compound & space group & theory & result \\
\hline
Ca2AlF8 & C2/m, #12 & r2SCAN & average phonon frequency 288 cm⁻¹; Debye characteristic temperature from the first moment of the phonon spectrum 553 K; width of the largest phonon bandgap 39 cm⁻¹; zero-point energy 53.6 meV/atom; isochoric specific heat capacity (298 K) 0.884 J/g·K \\
CuFeCr4Se8 & F-43m, #216 & r2SCAN & average phonon frequency 176 cm⁻¹; Debye characteristic temperature from the first moment of the phonon spectrum 337 K; width of the largest phonon bandgap 13 cm⁻¹; zero-point energy 32.7 meV/atom; isochoric specific heat capacity (298 K) 0.340 J/g·K \\
TiRuRhAl & F-43m & r2SCAN & average phonon frequency 237 cm⁻¹; Debye characteristic temperature from the first moment of the phonon spectrum 456 K; width of the largest phonon bandgap 16 cm⁻¹; zero-point energy 44.2 meV/atom; isochoric specific heat capacity (298 K) 0.319 J/g·K \\
AgCuPdF6 & P42nm & r2SCAN & average phonon frequency 223 cm⁻¹; Debye characteristic temperature from the first moment of the phonon spectrum 428 K; width of the largest phonon bandgap 8 cm⁻¹; zero-point energy 41.5 meV/atom; isochoric specific heat capacity (298 K) 0.511 J/g·K \\
CuZn2GaTe4 & I-42m, #121 & r2SCAN+rVV10 & first moment of the normalized copper partial phonon density of states 128 cm⁻¹; first moment of the normalized zinc partial phonon density of states 141 cm⁻¹; first moment of the normalized gallium partial phonon density of states 164 cm⁻¹; first moment of the normalized tellurium partial phonon density of states 119 cm⁻¹ \\
ordered Ag2Te0.5S2.5 & I4/m, #87 & r2SCAN & first moment of the normalized silver partial phonon density of states 87 cm⁻¹; first moment of the normalized tellurium partial phonon density of states 123 cm⁻¹; first moment of the normalized sulfur partial phonon density of states 173 cm⁻¹ \\
MgSiAsP & I212121, #24 & r2SCAN & first moment of the normalized magnesium partial phonon density of states 243 cm⁻¹; first moment of the normalized silicon partial phonon density of states 345 cm⁻¹; first moment of the normalized arsenic partial phonon density of states 171 cm⁻¹; first moment of the normalized phosphorus partial phonon density of states 286 cm⁻¹ \\
Bi2NiO6 & Pnnm, #58 & r2SCAN+U & average phonon frequency 329 cm⁻¹; Debye characteristic temperature from the first moment of the phonon spectrum 631 K; width of the largest phonon bandgap 46 cm⁻¹; zero-point energy 61.2 meV/atom; isochoric specific heat capacity (298 K) 0.311 J/g·K \\